First-principles data

Q: What does DFT-PBEsol give for ReTc (Pmma)?
A: The resistivity at 300 K of a square wire 8 nm wide is 16.9 μΩ cm.